{"compound": "Sc2WSi2", "space_group": "P4/mbm", "method": "r2SCAN meta-GGA", "interband ε2 (3 eV)": 13, "interband ε2 (5 eV)": 8.4}
{"compound": "As₂PS₃Sc₆", "space_group": "C2/m", "method": "r2SCAN meta-GGA", "interband ε2 (3 eV)": 7.3, "interband ε2 (5 eV)": 7.6}
{"compound": "Au₃Ba₂In₄Pt", "space_group": "P-4m2", "method": "r2SCAN meta-GGA", "interband ε2 (0.5 eV)": 72, "interband ε2 (0.75 eV)": 49, "interband ε2 (1 eV)": 38, "interband ε2 (1.25 eV)": 28, "interband ε2 (1.5 eV)": 26, "interband ε2 (2 eV)": 14}
{"compound": "LaSSn", "space_group": "P4/nmm", "method": "r²SCAN+rVV10", "interband ε2 (0.5 eV)": 3.8, "interband ε2 (0.75 eV)": 1.8, "interband ε2 (1 eV)": 3.0, "interband ε2 (1.25 eV)": 13, "interband ε2 (1.5 eV)": 6.2, "interband ε2 (2 eV)": 4.7}
{"compound": "Ba2Ga5Ge", "space_group": "Cmcm", "method": "r2SCAN meta-GGA", "interband ε2 (0.5 eV)": 38, "interband ε2 (0.75 eV)": 24, "interband ε2 (1 eV)": 23, "interband ε2 (1.25 eV)": 28, "interband ε2 (1.5 eV)": 28, "interband ε2 (2 eV)": 22}
{"compound": "Pd₈PtTe₂", "space_group": "C2/m", "method": "r2SCAN meta-GGA", "interband ε2 (0.5 eV)": 102, "interband ε2 (0.75 eV)": 80, "interband ε2 (1 eV)": 54, "interband ε2 (1.25 eV)": 39, "interband ε2 (1.5 eV)": 31, "interband ε2 (2 eV)": 20}
{"compound": "BaGeSnZn₂", "space_group": "I4mm", "method": "r2SCAN meta-GGA", "interband ε2 (0.5 eV)": 21, "interband ε2 (0.75 eV)": 15, "interband ε2 (1 eV)": 19, "interband ε2 (1.25 eV)": 21, "interband ε2 (1.5 eV)": 25, "interband ε2 (2 eV)": 23}
{"compound": "Ca₂Ir₃RhSn₄", "space_group": "P-4m2", "method": "r2SCAN meta-GGA", "interband ε2 (0.5 eV)": 69, "interband ε2 (0.75 eV)": 59, "interband ε2 (1 eV)": 33, "interband ε2 (1.25 eV)": 33, "interband ε2 (1.5 eV)": 25, "interband ε2 (2 eV)": 15}
{"compound": "Al₂Ni₉Sn", "space_group": "P4/mmm", "method": "r2SCAN meta-GGA", "interband ε2 (0.5 eV)": 36, "interband ε2 (0.75 eV)": 60, "interband ε2 (1 eV)": 68, "interband ε2 (1.25 eV)": 60, "interband ε2 (1.5 eV)": 42, "interband ε2 (2 eV)": 23}
{"compound": "Ga₈Sr₃", "space_group": "Immm", "method": "r2SCAN meta-GGA", "interband ε2 (0.5 eV)": 41, "interband ε2 (0.75 eV)": 34, "interband ε2 (1 eV)": 20, "interband ε2 (1.25 eV)": 15, "interband ε2 (1.5 eV)": 20, "interband ε2 (2 eV)": 22}
{"compound": "α-MnAs", "space_group": "P63/mmc", "method": "r2SCAN meta-GGA", "interband ε2 (3 eV)": 10, "interband ε2 (5 eV)": 8.5}
{"compound": "InLaRh", "space_group": "P-62m", "method": "r2SCAN meta-GGA", "interband ε2 (3 eV)": 12, "interband ε2 (5 eV)": 8.1}
{"compound": "Ag₅Al₆Zn", "space_group": "Cmmm", "method": "r2SCAN meta-GGA", "interband ε2 (3 eV)": 11, "interband ε2 (5 eV)": 2.6}
{"compound": "CoGaV₆", "space_group": "Pm-3", "method": "r2SCAN meta-GGA", "interband ε2 (3 eV)": 17, "interband ε2 (5 eV)": 11}
{"compound": "BaIn₅Rh₂", "space_group": "Immm", "method": "r2SCAN meta-GGA", "interband ε2 (3 eV)": 8.7, "interband ε2 (5 eV)": 6.4}
{"compound": "Pt₃Ru₃V₂", "space_group": "Pmmm", "method": "r2SCAN meta-GGA", "interband ε2 (3 eV)": 26, "interband ε2 (5 eV)": 7.0}
{"compound": "Al₂Au₆Pd", "space_group": "C2/m", "method": "r2SCAN meta-GGA", "interband ε2 (0.5 eV)": 98, "interband ε2 (0.75 eV)": 63, "interband ε2 (1 eV)": 38, "interband ε2 (1.25 eV)": 19, "interband ε2 (1.5 eV)": 14, "interband ε2 (2 eV)": 12}
{"compound": "Ga₉Sr₃Zn₂", "space_group": "Immm", "method": "r2SCAN meta-GGA", "interband ε2 (3 eV)": 15, "interband ε2 (5 eV)": 4.8}
{"compound": "La₃Sb₂Sc", "space_group": "Immm", "method": "r²SCAN+rVV10", "interband ε2 (3 eV)": 10, "interband ε2 (5 eV)": 8.9}
{"compound": "Ge₂La₆PS₃", "space_group": "C2/m", "method": "r²SCAN+rVV10", "interband ε2 (3 eV)": 7.4, "interband ε2 (5 eV)": 6.9}
{"compound": "BaFSbZn", "space_group": "P4/nmm", "method": "r2SCAN meta-GGA", "interband ε2 (3 eV)": 11, "interband ε2 (5 eV)": 7.6}
{"compound": "Zr3Tc2Cu", "space_group": "P4/mmm", "method": "r2SCAN meta-GGA", "interband ε2 (0.5 eV)": 36, "interband ε2 (0.75 eV)": 20, "interband ε2 (1 eV)": 20, "interband ε2 (1.25 eV)": 24, "interband ε2 (1.5 eV)": 21, "interband ε2 (2 eV)": 20}
{"compound": "Cr₂DyGe₂", "space_group": "I4/mmm", "method": "r2SCAN meta-GGA", "interband ε2 (0.5 eV)": 14, "interband ε2 (0.75 eV)": 31, "interband ε2 (1 eV)": 26, "interband ε2 (1.25 eV)": 14, "interband ε2 (1.5 eV)": 11, "interband ε2 (2 eV)": 23}
{"compound": "GePd₃Sr₂", "space_group": "R-3m", "method": "r2SCAN meta-GGA", "interband ε2 (3 eV)": 7.2, "interband ε2 (5 eV)": 5.9}
{"compound": "BiInTi₄", "space_group": "Cmmm", "method": "r2SCAN meta-GGA", "interband ε2 (0.5 eV)": 35, "interband ε2 (0.75 eV)": 35, "interband ε2 (1 eV)": 39, "interband ε2 (1.25 eV)": 39, "interband ε2 (1.5 eV)": 27, "interband ε2 (2 eV)": 21}
{"compound": "As₄MgPd₆", "space_group": "P-6m2", "method": "r2SCAN meta-GGA", "interband ε2 (0.5 eV)": 77, "interband ε2 (0.75 eV)": 65, "interband ε2 (1 eV)": 47, "interband ε2 (1.25 eV)": 34, "interband ε2 (1.5 eV)": 21, "interband ε2 (2 eV)": 15}
{"compound": "Cu₂HfSi", "space_group": "Cmcm", "method": "r2SCAN meta-GGA", "interband ε2 (0.5 eV)": 21, "interband ε2 (0.75 eV)": 26, "interband ε2 (1 eV)": 27, "interband ε2 (1.25 eV)": 25, "interband ε2 (1.5 eV)": 23, "interband ε2 (2 eV)": 23}
{"compound": "In₄MgZr₅", "space_group": "P4/mmm", "method": "r2SCAN meta-GGA", "interband ε2 (3 eV)": 15, "interband ε2 (5 eV)": 11}
{"compound": "Al₃Pt₇", "space_group": "C2/m", "method": "r2SCAN meta-GGA", "interband ε2 (3 eV)": 14, "interband ε2 (5 eV)": 6.7}
{"compound": "InN₂Sc₃", "space_group": "P6₃/mmc", "method": "r2SCAN meta-GGA", "interband ε2 (3 eV)": 6.0, "interband ε2 (5 eV)": 8.2}
{"compound": "thallium metal", "space_group": "P6₃/mmc", "method": "r2SCAN meta-GGA", "interband ε2 (3 eV)": 5.3, "interband ε2 (5 eV)": 3.5}
{"compound": "Cu₃Sc₂Zn", "space_group": "P6₃/mmc", "method": "r2SCAN meta-GGA", "interband ε2 (0.5 eV)": 91, "interband ε2 (0.75 eV)": 64, "interband ε2 (1 eV)": 37, "interband ε2 (1.25 eV)": 30, "interband ε2 (1.5 eV)": 20, "interband ε2 (2 eV)": 16}